gas-phase reaction Pt(acac)2 + H2 → PtH(acac) + Hacac, acac: acetylacetonato by transition-state theory on CCSD(T)//PBE0-D3(BJ) (remark: not checked against measurements; the saddle lies below the separated products; oxidative addition wasn't searched) → lg(k′/s⁻¹) at 200 °C and 100 Pa coreactant partial pressure, pseudo-first-order -10.5, lg(k′/s⁻¹) at 300 °C and 100 Pa coreactant partial pressure, pseudo-first-order -7.6, lg(k′/s⁻¹) at 400 °C and 100 Pa coreactant partial pressure, pseudo-first-order -5.6
the gas-phase reaction Ge(NEtMe)4 + HF → GeF(NEtMe)3 + HNEtMe by transition-state theory on r²SCAN-D4//PBE0-D3(BJ) (remark: not checked against measurements; the reactants first form a complex; the barrier from the reactants' complex may be much higher) → lg(k′/s⁻¹) at 200 °C and 100 Pa coreactant partial pressure, pseudo-first-order 3.8, lg(k′/s⁻¹) at 300 °C and 100 Pa coreactant partial pressure, pseudo-first-order 3.6, lg(k′/s⁻¹) at 400 °C and 100 Pa coreactant partial pressure, pseudo-first-order 3.5